Task: estimate the r²SCAN+rVV10 result for a C atom (in C10H10O3Sc; bonded to H, 2 C and Sc; C-C 1.41 to 1.42 Å, C-Sc 2.45 Å; one of 5 alike) of the adsorbed product of the step O-Sc(C5H5)2* + O3 → O-Sc(C5H5)(C5H5O3)* (earlier: ScCp3 binds at O-H and loses Cp as CpH) on silanol-terminated SiO$_2$ (α-cristobalite, (101) face) with 4.9 single ≡Si–OH sites per nm² (surface coverage 0.61 nm⁻²) (remark: the product may have lower forms).
Answer: d(C–H) 1.08 angstrom and z coordinate relative to the highest non-hydrogen atom of the slab without adsorbate 2.6 angstrom